Within r²SCAN+D4, Nb2Si2P5 (space group R3m) is found to have a volume per atom of 18.5 A^3/atom.

Within HSE06+D3, trigonal ordered PtSe₁.₅S₀.₅ (space group P3̄m1) is found to have a density of 9.78 g/cm³ and an energy above the lowest-energy combination of other phases of 12 meV atom⁻¹.

rhombohedral Ho₆PoO₁₂ (space group R3̄) was studied in r²SCAN (remark: 4f moments left out), where its magnetic moment per atom equals 0.00 μB/atom.

Within HSE06, orthorhombic CsGaOCl₂ (space group Pbcm) is found to have a magnetic moment per atom of 0.00 μB/atom.

tetragonal LuB₃C (space group P4/mbm) was studied in r²SCAN, where its density equals 7.94 g/cm³, its energy above the lowest-energy combination of other phases equals 223 meV atom⁻¹, its cohesive energy equals 6.43 eV/atom and its total DOS at the Fermi energy equals 0.15 per eV per atom.

orthorhombic lithium aluminum silicide (LiAl₃Si₆) (space group Pmma) was studied in PBEsol, where its magnetic moment per atom equals 0.00 μB/atom.

cubic zinc sulfide (Zn₂S) (space group Pa3̄) was studied in HSE06, where its volume per atom equals 19.5 A^3/atom.

tetragonal intermetallic NiRhIn₂ (space group P4/mmm) was studied in r²SCAN+rVV10, where its volume per atom equals 15.6 A^3/atom.

LiSr6Al6SbO18 (space group R-3) was studied in r²SCAN, where its bulk modulus B equals 65 GPa.

Within r²SCAN+rVV10, from the optical spectrum, orthorhombic gallium bismide (space group Pbcm) is found to have an ω_p,intra of 3.39 eV.

Within r²SCAN+rVV10, the (210) surface of BiPtSe (space group P213) is found to have a vacuum work function of 4.51 eV.

Within r²SCAN, a (131)-oriented surface of monoclinic lutetium lead germanide (Lu₅Pb₃Ge) (space group C2/m) is found to have a surface energy γ of 1.14 J/m².

rhombohedral As₂Te₂S (space group R3̄m) was studied in r²SCAN+D4, where its magnetic moment per atom equals 0.00 μB/atom.

Within r²SCAN, cubic BaBi₂Si₃O₉(TeO₃) (space group P2₁3) is found to have a heat of formation of -2.33 eV/atom.

Within G0W0 from r²SCAN, orthorhombic yttrium zinc sulfide (Y₂ZnS) (space group Cmcm) is found to have a G0W0 quasiparticle lifetime of electrons 2 eV above the Fermi level of 4.3 fs, a G0W0 electron inelastic mean free path at 2 eV of 2.1 nm, a G0W0 electron inelastic mean free path at 5 eV of 0.5 nm, a G0W0 quasiparticle lifetime of holes 2 eV below the Fermi level of 1.6 fs and a G0W0 hole inelastic mean free path at 2 eV of 0.8 nm.

Within r²SCAN, UW4C4 (space group I4/m) is found to have a heat of formation of -0.16 eV/atom.

Within r²SCAN+rVV10, the (101) surface of Cs3RbTe3S3 (space group P1) is found to have a surface energy γ of 0.26 J/m².

tetragonal titanium dinitride (space group I4/mmm) was studied in r²SCAN, where its bulk modulus B equals 157 GPa.

Within r²SCAN, Ta2Se (space group P4/nmm) is found to have a bulk modulus B of 65 GPa.

orthorhombic yttrium thorium hydride (YTh₂H₆) (space group Cmmm) was studied in r²SCAN, where its heat of formation equals -0.66 eV/atom.

Within r²SCAN+U, orthorhombic Ni₂(TeO₃)F₂ (space group Pnma) is found to have a volume per atom of 12.1 A^3/atom.

tetragonal cerium oxytelluride (space group I4/mmm) was studied in r²SCAN, where its magnetic moment per atom equals 0.40 μB/atom.

HgMo2Te4 (space group R-3m) was studied in r²SCAN+rVV10, where its heat of formation equals -0.25 eV/atom.

The (001) surface of HfGeS4 (space group C2/m) was studied in r²SCAN, where its ionisation energy equals 6.97 eV.

Within HSE06+D3, rhombohedral Ga₂SeS₂ (space group R3m) is found to have a calculated E_g^dir of 1.99 eV, a density of 4.58 g/cm³ and an energy above the lowest-energy combination of other phases of 58 meV atom⁻¹.

Within HSE06, tetragonal silver palladium tungsten sulfide (Ag₂PdWS₄) (space group P4̄2m) is found to have a volume per atom of 26.4 A^3/atom.

Within r²SCAN, hexagonal intermetallic Pd₃Cu₃Sn₂ (space group P6̄m2) is found to have a calculated E_gap of 0.00 eV.

tetragonal potassium strontium telluride (K₂SrTe) (space group I4/mmm) was studied in r²SCAN+rVV10 (remark: the magnetic order is undecided), where its magnetic moment per atom equals 0.07 μB/atom.

monoclinic intermetallic Cs₃Ag₂ (space group C2/m) was studied in PBEsol, where its heat of formation equals 0.05 eV/atom.

Within r²SCAN+rVV10, orthorhombic TlNbO₂F₂ (space group Amm2) is found to have a density of 6.21 g/cm³ and a cohesive energy of 5.47 eV/atom.

trigonal AuSi₃C₄As (space group P3m1) was studied in r²SCAN, where its density equals 6.26 g/cm³, its energy above the lowest-energy combination of other phases equals 217 meV atom⁻¹ and its cohesive energy equals 5.63 eV/atom.

Within HSE06, RuSe2 (space group Pa-3) is found to have a highest Γ-point phonon frequency without LO–TO splitting (HSE06) of 296 cm⁻¹, a HSE06 integrated intensity of the strongest infrared band of 518 km/mol per formula unit, a ΣI_IR/V (all modes, HSE06) of 12.00 km/mol per Å³, a relative contribution of the most intense peak to the total infrared intensity at the HSE06 level of 83 % and a strongest IR-active phonon frequency from the HSE06 hybrid functional of 296 cm⁻¹.